DFT results

A Sn atom (bonded to O of the surface) of reacted SnCl4 (split into Cl3Sn (on O and Ru) and Cl (on Ru)) on Ru(0001) with one hcp-bound O atom per four top-layer Ru atoms (2×2 periodicity) (surface coverage 0.99 nm⁻²) was studied in r²SCAN on r²SCAN+rVV10 geometries (remark: other products may be lower), where its net Bader charge of the tin atom in the ground state equals 1.32 e, its Bader charge on Sn in the core-hole state, including the charge of the hole equals 1.36 e and its screening electrons gained by the adsorbate with the core hole (Bader count, which overstates charge transfer) equals 0.84.
Tin on an aluminum site at an I2-type (0001) stacking fault in hexagonal AlN [P6$_{3}$mc] (charge state +1) was studied in r2SCAN, where its Bader charge on Sn at the site closest to the fault plane equals 2.00 e, its nearest-neighbour distance of Sn at the site closest to the fault plane equals 2.036 Å, its Q$_{Bader}$(Sn), far from the fault equals 2.06 e and its d$_{NN}$(Sn) far from the fault equals 2.029 Å.
Within r2SCAN, the point defect Sn$_{Hf}$ in zircon-type HfSiO$_{4}$ (charge -2, atom: Sn with 8 O at 2.31 to 2.51 Å, part of the defect) is found to have a net Bader charge on Sn in the ground state of 1.61 e.
Within r²SCAN+rVV10, lone tin atom on a free-standing one-layer 1H-MoS$_{2}$ membrane with a small pore of two neighbouring missing S columns (where the atom settles on the sheet) is found to have a net Bader charge of Sn of 0.53 e, an atomic moment of tin by Hirshfeld analysis of 0.00 μ_B, a total magnetic moment of 0 μ_B and a closest Sn–Mo distance of 2.90 Å.
Within r²SCAN on r²SCAN+rVV10 geometries, a surface Sn atom (bonded to 5 O, and to Cl of the adsorbate; 1.5 Å below the adsorbate-free surface's top heavy atom; one of 2 alike) beside the adsorbed product of the step HfCl4 → HfCl3* + Cl* on bare rutile-phase SnO$_{2}$ (110) substrate (surface coverage 0.78 nm⁻²) (remark: the product may have lower forms) is found to have a net Bader charge of the tin atom in the ground state of 2.49 e and a Bader charge on Sn in the core-hole state, including the charge of the hole of 2.76 e.
Within r2SCAN, an interstitial Sn solute atom in hydrogenated amorphous silicon carbonitride SiCN:H (39% H) (charge: 0, configurational average over supercells) (remark: the glass is a bond-switching model) is found to have a Bader charge of Sn at the start of migration of 0.79 e, a N↑ − N↓ in the initial state of migration of 0 μ_B, a first-neighbor distance of Sn at the starting point of the migration path of 2.09 Å and an elastic strain energy of the glass network at the start of migration of 3.67 eV.
Within r2SCAN, tin on a nitrogen site at an I2-type (0001) stacking fault in hexagonal InN [P6$_{3}$mc] (charge state -1) is found to have a Bader charge on Sn at the site closest to the fault plane of -0.53 e, a nearest-neighbour distance of Sn at the site closest to the fault plane of 2.583 Å, a Q$_{Bader}$(Sn), far from the fault of -0.58 e and a d$_{NN}$(Sn) far from the fault of 2.584 Å.
Within r²SCAN+rVV10, one Sn atom on substrate-free monolayer 1H-MoSe$_{2}$ with a Mo-centred vacancy complex that includes all six Se neighbours, three from each face (where the atom settles on the sheet) is found to have a net Bader charge of Sn of -0.19 e, an atomic moment of tin by Hirshfeld analysis of 0.04 μ_B, a total magnetic moment of 2 μ_B and a closest Sn–Mo distance of 3.04 Å.
The (H$_{i}$–V$_{Sn}$) defect complex in α-SnO [P4/nmm] (charge state -1) was studied in r2SCAN, where its mean QTAIM charge q(Sn) of 2 atoms 3.6 Å from the centre of the defect equals 1.32 e, its mean QTAIM charge q(Sn) of 2 atoms 3.8 Å from the centre of the defect equals 1.31 e, its mean QTAIM charge q(O) of 2 atoms 3.8 Å from the centre of the defect equals -1.31 e, its mean QTAIM charge q(Sn) of 2 atoms 4.2 Å from the centre of the defect equals 1.31 e and its O Bader charge (one atom, 4.8 Å from the defect center) equals -1.32 e.
single Sn atom on defective monolayer h-BN (free-standing, single B vacancy) (where the atom settles on the sheet) was studied in r²SCAN+rVV10, where its net Bader charge of Sn equals 1.59 e, its atomic moment of tin by Hirshfeld analysis equals 0.58 μ_B, its total magnetic moment equals 1 μ_B and its closest Sn–N distance equals 2.00 Å.
one Sn atom on substrate-free monolayer 1H-WSe$_{2}$ with a W-centred vacancy complex that includes all six Se neighbours, three from each face (where the atom settles on the sheet) was studied in r²SCAN+rVV10, where its net Bader charge of Sn equals -0.12 e, its atomic moment of tin by Hirshfeld analysis equals 0.03 μ_B, its total magnetic moment equals 2 μ_B and its closest Sn–W distance equals 3.06 Å.
single Sn atom on freestanding 1T-HfS$_{2}$ monolayer with one S vacancy in the top S layer (adsorbed from above) was studied in r²SCAN+rVV10, where its net Bader charge of Sn equals 0.39 e, its closest Sn–S distance equals 2.69 Å and its closest Sn–Hf distance equals 3.30 Å.
Within r2SCAN, the (H$_{i}$–Sn$_{Hf}$) defect complex in monoclinic HfO$_{2}$ [P2$_{1}$/c] (charge +1, atom: Sn with 7 O at 2.02 to 2.35 Å, part of the defect) is found to have a net Bader charge on Sn in the ground state of 2.56 e.
Tin on an arsenic site at an antiphase domain boundary lying on (110) in cubic InAs [F$\bar{4}$3m] (after shear displacement parallel to the boundary plane, starting from the ideal structure, defect charge q = -1) was studied in r2SCAN, where its Bader charge on Sn at the site closest to the fault plane equals -0.01 e, its nearest-neighbour distance of Sn at the site closest to the fault plane equals 2.62 Å, its Q$_{Bader}$(Sn), far from the fault equals -0.29 e and its d$_{NN}$(Sn) far from the fault equals 2.721 Å.
Within r²SCAN on r²SCAN+rVV10 geometries, a Sn atom (bonded to 2 Cl) of gaseous tin dichloride (SnCl2) (free molecule) is found to have a net Bader charge of the tin atom in the ground state of 1.18 e and a Bader charge on Sn in the core-hole state, including the charge of the hole of 1.65 e.
an extra Sn atom in amorphous sp²-bonded BN (charge +1, mean over cells' lowest sites) was studied in r2SCAN (remark: the glass is a bond-switching model; charge or spin leaves the guest in some cells), where its net Bader charge of Sn equals 1.03 e and its total magnetic moment equals 1 μ_B.
Sn on Si's site next to a vacancy of O in α-quartz SiO2 [P3221] (charge +2, atom: Sn with 5 O at 1.88 to 2.44 Å, part of the defect) was studied in r2SCAN, where its net Bader charge on Sn in the ground state equals 2.49 e.
an Sn atom inserted into amorphous TaN (relaxed from the largest voids, site-averaged) was studied in r2SCAN (remark: a learned potential made the glass), where its Bader charge of Sn at the transition state of the easiest hop equals 0.09 e, its V$_{Bader}$(Sn) at the lowest-barrier saddle point equals 21.1 Å3, its magnetic moment of Sn at the saddle point of the lowest-barrier hop equals 0.0 μ_B and its nearest-neighbor distance of Sn at the saddle point of the lowest-barrier hop equals 2.23 Å.